First-principles data

Calculations on tetragonal CoF₃ in I4₁/amd with r2SCAN+U yield a density of 2.95 g/cm^3. In the lab, CoF3 (R-3c) shows a density of 3.89 g/cm³ (293 K).

With r2SCAN+U, we obtain for tetragonal SrCrO₂ in P4/mmm an atomic volume of 14 Å3/atom.

With r²SCAN, we obtain for Hf3Ti5Al4 in P-3m1 a net magnetization of 0.0 μB/atom.

With PBE, we obtain for tetragonal Sc₃Al₈Si in P4/mmm an E_form of -0.4 eV per atom.

With r²SCAN, we obtain for ZnBe5O6 in Pmn21 an E_form of -2.7 eV per atom.

With r²SCAN, we obtain for orthorhombic Ba₂YVO₆ in Cmc2₁ a theoretical band-gap energy of 2.8 eV.

Calculations on orthorhombic ordered Ga₂Se₀.₅S₂.₅ in Pmm2 with r²SCAN yield a r2SCAN high-frequency relative permittivity of 5.81.

Calculations on tetragonal Li₄SnS₄ in I4̄2m with r²SCAN yield an atomic volume of 21 Å3/atom.

With r²SCAN, we obtain for cubic Li₂Ba in Fd3̄m a net magnetization of 0.0 μB/atom.

Calculations on β-Cu₂P₂O₇ with r²SCAN yield a highest magnetic moment on any atom of 0.71 μ_B, a saturation magnetization of 0.00 T and a min(E_non-FM) − E_FM of -21 meV per magnetic atom.

Calculations on rhombohedral SrMn₃O₆ in R3 with r²SCAN yield a density of 4.49 g/cm^3, an energy relative to competing phases of 66 meV atom⁻¹ and an E_coh of 5.15 eV per atom.

With r²SCAN, we obtain for monoclinic Ca₃Fe₄TiO₁₂ in Cm (remark: the magnetic order is undecided) a highest magnetic moment on any atom of 3.38 μ_B, a saturation magnetization of 0.00 T and a modulus of the electron spin polarization P(E_F) of 0.0 %.

Calculations on orthorhombic SrNiSbH in Pnma with r²SCAN yield a theoretical band-gap energy of 0.0 eV.

Calculations on trigonal Fe₃Cl₈ in P3̄ with r2SCAN+U+rVV10 yield a density of 2.57 g/cm^3 and an energy relative to competing phases of 66 meV atom⁻¹.

Calculations on rhombohedral NiTcSb₂O₆ in R3 with r²SCAN yield an E_form of -1.4 eV per atom.

With r2SCAN+rVV10, we obtain for monoclinic LiFeScS₃ in C2/m an atomic volume of 17 Å3/atom.